Calculated properties

Sr9La6Al6Re4O35 [Immm, no. 71] by hybrid DFT (HSE06) → calculated lowest direct bandgap 2.69 eV